Computed values

| crystal | system | functional | remark | Fermi level penetration into the valence band (rigid bands of the pure host, same hole density) [eV] | density of states at E_F with the host bands unperturbed and E_F shifted to give the same hole concentration [per eV per cm³] |
|---|---|---|---|---|---|
| P-substituted 2H-MoS2 (P63/mmc, 1.56% of S replaced, N_P = 5.8×10²⁰ cm⁻³) | bulk layered material, ordered neutral dopants, lattice constants fixed at pristine r2SCAN+rVV10 values, SOC neglected | HSE06 on r2SCAN+rVV10 geometries | not checked against measurements | 0.343 | 2.7e+21 |
| germanium (space group Fd-3m) substitutionally doped with cadmium to 6.8×10²⁰ atoms/cm³ (1.56 atomic percent) | neutral dopants on a regular lattice, r2SCAN cell of the dopant-free crystal, SOC off, L valley used for the CBM | HSE06 on r2SCAN geometries | not checked against measurements | 0.489 | 4.7e+21 |